First-principles data

In3 Zr4 (P6/mmm) was studied in HSE06 hybrid DFT, where its elastic constant C33 equals 200.6 GPa, its elastic constant C44 equals 74.40 GPa, its VRH Poisson's ratio equals 0.202, its isotropic aggregate V_P equals 5.231 km s⁻¹, its polycrystalline shear wave velocity equals 3.195 km s⁻¹ and its θ_D^el equals 374.6 K.

As1 Be2 Ge2 P3 (C2) was studied in DFT (PBEsol), where its average volume per atom equals 17.8 Å3/atom.